r2SCAN+D3(BJ) gives the (001) surface of rock-salt ScN [Fm-3m] (4.5 Å film) an electron affinity of 2.58 eV.
HSE03 gives a nanosheet of ordered Hf0.5Zr0.5Se2 an electron affinity of 4.91 eV.